We ran B3LYP-D4/C-PCM with no outer waters on aqueous [OsO4(OH)]⁻ (trigonal bipyramidal, singlet) and found that its shortest bond length from Os to oxo is 1.726 Å, its longest bond length from Os to oxo is 1.738 Å and its bond length R(Os–OH) is 2.132 Å.